* tetragonal ZrTi3Mn2 (space group P4/mmm, No. 123), vanadium incorporated on the Mn sublattice, 1 of 8 replaced: r²SCAN+rVV10 electronic density of states near the Fermi level (within about 0.4 eV) 0.981 states/eV per atom, spin polarisation near the Fermi level -27.65 %, net spin magnetisation per cell 4.563 μB, largest single-site spin moment (m_max) 2.426 μB
* orthorhombic Nb2W3MoC6 (space group Pmm2, No. 25), neutral point defect V_C (site 3 of 6), 48-atom host supercell, chemical potentials taken from the elemental phases: PBEsol formation enthalpy 2.0 eV
* tetragonal PdAu4Ag4 (110) surface (space group I4/mmm, No. 139), thickness t = 12.2 Å: vdW-DF-cx electronic density of states near the Fermi level (within about 0.2 eV) 0.269 states/eV per atom
* orthorhombic LaTaO4 (110) surface (space group Cmc21, No. 36), thickness t = 3.8 Å: HSE06 surface energy 0.7 J/m^2
* Te (space group Pm-3m), (110) surface, 8.9 Å film: MS2 (remark: doubtful: it includes the strain energy of another functional's geometry) surface energy 0.4 J/m^2
* trigonal Ti3Pt2NiGe3 (space group P3m1, No. 156): HSE06 conduction-band effective mass 1.45 m₀
* tetragonal ZrIrIn5 (space group P4/mmm, No. 123), neutral point defect Zr_In (12-fold site), simulation box of 28 atoms: vdW-DF-C09 electronic density of states near the Fermi level (within about 0.4 eV) 0.475 states/eV per atom
* hexagonal Ba2PdCuP2 (11-20) surface (space group P-6m2, No. 187), thickness t = 8.3 Å: r²SCAN work function Φ 3.0 eV
* monoclinic In7GaAsSb7 (space group Cm, No. 8), neutral point defect As_In (site 7 of 7), simulation box of 48 atoms: LDA (remark: doubtful) net spin magnetisation per cell 0.444 μB, largest single-site spin moment (m_max) 0.101 μB
* tetragonal CrNiN2 (110) surface (space group I-42d, No. 122), thickness t = 4.5 Å: PBEsol electronic density of states near the Fermi level (within about 0.2 eV) 0.631 states/eV per atom, spin polarisation near the Fermi level 17.71 %, largest single-site spin moment (m_max) 0.622 μB
* YFe2SiP (space group I4mm), Ni substituting for Fe, 1 in 10: PET-OMat-S (machine-learned potential) energy of substitution -0.2 eV
* A15 Ta3Au, point defect Na_Au, 1 of 8 replaced: BLYP electronic density of states near the Fermi level (within about 0.4 eV) 1.086 states/eV per atom
* orthorhombic Nb3MoRu (space group Cmcm, No. 63): PET-OMat-S (machine-learned potential) GH 84.71 GPa, polycrystalline Young's modulus (Hill) 224.6 GPa, Poisson's ratio (Hill) 0.326, polycrystalline longitudinal elastic wave velocity vl 5.910 km s⁻¹, polycrystalline shear wave velocity 3.005 km s⁻¹, Debye temperature from elastic constants 391.1 K
* CoCu3In6 (space group P3m1), (11-20) surface, 4.5 Å film: r²SCAN work function Φ 4.3 eV
* orthorhombic W9SnPt17 (space group Imm2, No. 44): PBEsol electronic density of states near the Fermi level (within about 0.4 eV) 0.545 states/eV per atom
* tetragonal YSc2Zn (space group P4/mmm, No. 123), neutral point defect V_Zn, 32-atom host supercell, chemical potentials taken from the elemental phases: LDA (remark: doubtful: it includes the strain energy of another functional's geometry) formation enthalpy 1.8 eV